formula  space group  system  method  r_min(Hf–Se), charge state q = +2 [Å]  Hf dopant offset from the lattice site at q = +2 [Å]  r_min(Hf–Se), charge state q = +1 [Å]  Hf dopant offset from the lattice site at q = +1 [Å]  r_min(Hf–Se), charge state q = 0 [Å]  Hf dopant offset from the lattice site at q = 0 [Å]
MgZnSe2  P-4m2  Hf on Mg's site, an ordered alloy  r²SCAN+rVV10  2.54  0.01  2.59  0.00  2.54  0.39